[rVV10] HfAu₂Zn intermetallic (space group Fm3̄m, no. 225): cell volume per atom = 18 A^3/atom
[MACE-MPA-0 (machine-learned potential)] magnesium yttrium oxide (MgY₂O₄) (space group Cmcm, no. 63) (remark: without LO-TO splitting): top zone-centre optical mode = 567 cm^-1
[r2SCAN meta-GGA] Rb₂KAu₃Bi₂ intermetallic (space group R3̄m, no. 166), pressure: 2 GPa (remark: doubtful): average high-frequency dielectric constant = 10.52, orientationally averaged refractive index in the long-wavelength limit = 3.243
[PET-OMAD-S (machine-learned potential)] titanium platinum silicide (TiPtSi) (space group P6̄2m, no. 189) (remark: without LO-TO splitting): top zone-centre optical mode = 403 cm^-1
[PBE0] bismuth thallium fluoride (BiTlF₆) (space group R3̄, no. 148): theoretical band-gap energy = 4.4 eV
[GGA-PBEsol] GaBAs2 (space group P-4m2): cell volume per atom = 18 A^3/atom
[PET-OMat-S (machine-learned potential)] PbSiO₄ (space group P2/c, no. 13): mean κ_lat (T = 300 K) = 8.229 W/(m·K), mean κ_lat of the monoisotopic crystal at T = 300 K = 8.256 W/(m·K)
[LDA (VWN)] RbBrF₂ (space group R3̄m, no. 166): effective mass of electrons = 1.05 mₑ